Simulation summary

PBEsol predicts that ordered CdSnS$_{1.5}$Te$_{0.5}$ (space group Cm, No. 8) has a ΔE$_f$ of -0.4 eV per atom.
revTPSS predicts that PtMoTi$_2$ (space group P4/mmm, No. 123) (remark: doubtful) has an avg. Fermi velocity v$_F$ of 3.194 10⁵ m/s.
PBEsol predicts that CdSrSSe (space group R3m, No. 160) has a lowest ω$_{opt}$(Γ) (< 0 if imaginary) of 77.32 1/cm, a mean clamped-ion dielectric constant of 7.016 and an orientationally averaged refractive index in the long-wavelength limit of 2.649.
HSE06 predicts that HfSiC$_2$ (space group Pmc2$_1$, No. 26) (remark: doubtful: it includes the strain energy of another functional's geometry) has a ΔE$_f$ of -0.2 eV per atom.